non-crystalline Ga-Zn oxide of metal composition Ga:Zn = 5:1, Ga atom (bonded to 5 O; 2.55 Å from the defect) at an O vacancy holding two H (charge +2; as one H on metal and a hydroxyl; the missing O was bonded to 3 Ga; nearest metals Ga at 1.8 Å, Ga at 1.8 Å, Ga at 2.5 Å, Ga at 3.3 Å and Ga at 3.4 Å); HSE06 on r²SCAN geometries (remark: such values missed their lab check; a learned potential made the glass); ⁷¹Ga quadrupolar coupling constant C_Q: 9.5 MHz
amorphous form of Ga2O3, Ga atom (bonded to 5 O; 3.50 Å from the defect) at interstitial H (charge -1; as H on metal; nearest metals Ga at 1.6 Å, Ga at 2.8 Å, Ga at 2.9 Å, Ga at 3.0 Å and Ga at 3.2 Å); HSE06 on r²SCAN geometries (remark: such values missed their lab check; a learned potential made the glass; usually not the lowest form at this charge); ⁷¹Ga quadrupolar coupling constant C_Q: 12.8 MHz
non-crystalline In-Ga oxide of metal composition In:Ga = 2:1, Ga atom (bonded to 5 O; 3.91 Å from the defect) at an O vacancy (charge +2; the missing O was bonded to 3 In and 1 Ga; nearest metals Ga at 1.8 Å, In at 2.1 Å, In at 2.1 Å, In at 2.6 Å and Ga at 3.8 Å); LAK on r²SCAN geometries (remark: such values missed their lab check; a learned potential made the glass; includes a lasting rearrangement of the glass); ⁷¹Ga quadrupolar coupling constant C_Q: 7.9 MHz
non-crystalline In-Ga oxide of metal composition In:Ga = 1:5, Ga atom (bonded to 4 O at 1.80 to 1.86 Å), quenched structure 5, no defects; LAK on r²SCAN geometries (remark: such values missed their lab check; a learned potential made the glass); ⁷¹Ga quadrupolar coupling constant C_Q: 10.7 MHz
non-crystalline In-Ga oxide of metal composition In:Ga = 1:1, Ga atom (neighbours O at 1.83, 1.83 and 1.86 Å; H at 1.56 Å; nearest metal Ga at 3.13 Å; 1.56 Å from the defect) at an O vacancy holding one H (charge +1; as H on metal; the missing O was bonded to 2 In and 2 Ga; nearest metals Ga at 1.6 Å, In at 2.2 Å, In at 2.3 Å, Ga at 2.6 Å and Ga at 3.6 Å); DFT-r2SCAN (remark: such values missed their lab check; a learned potential made the glass); ⁷¹Ga quadrupolar coupling constant C_Q: -12.4 MHz; quadrupole asymmetry parameter η: 0.57
amorphous In-Ga-Zn-O (In:Ga:Zn = 1:2:1), Ga atom (bonded to 5 O; 3.93 Å from the defect) at an O vacancy (charge +2; the missing O was bonded to 2 In, 1 Ga and 1 Zn; nearest metals Ga at 2.1 Å, In at 2.3 Å, Zn at 2.6 Å, In at 3.1 Å and Zn at 3.3 Å); LAK on r²SCAN geometries (remark: such values missed their lab check; a learned potential made the glass); ⁷¹Ga quadrupolar coupling constant C_Q: -28.1 MHz
non-crystalline Ga-Zn oxide of metal composition Ga:Zn = 1:1, Ga atom (bonded to 4 O at 1.84 to 1.89 Å), quenched structure 3, no defects; r²SCAN with semicore states (remark: such values missed their lab check; a learned potential made the glass); ⁷¹Ga quadrupolar coupling constant C_Q: 11.8 MHz
non-crystalline Ga-Zn oxide of metal composition Ga:Zn = 1:2, Ga atom (bonded to 4 O; 2.61 Å from the defect) at interstitial H (charge -1; as a hydroxyl; nearest metals Zn at 2.4 Å, Ga at 2.6 Å, Zn at 2.6 Å, Ga at 2.6 Å and Zn at 3.0 Å); LAK on r²SCAN geometries (remark: such values missed their lab check; a learned potential made the glass; metals trap two of the electrons, and in HSE06 such forms are almost never as stable as charge +1); ⁷¹Ga quadrupolar coupling constant C_Q: 15.3 MHz